Simulation summary

## clean monoclinic HfO2(-111) slab, surface Hf atom (bonded to 6 O, and to C of the adsorbate; 0.9 Å below the adsorbate-free surface's top heavy atom) beside intact adsorbed ZnEt2, coverage 0.76 per nm²
HSE06 ΔSCF on r2SCAN+rVV10 geometries results
remark: its lab check passed, but had no case like this; less sure for a transition metal in a compound
hafnium 4f7/2 core-electron binding energy shift (ΔCEBE) from the same level in the substrate: 0.04 eV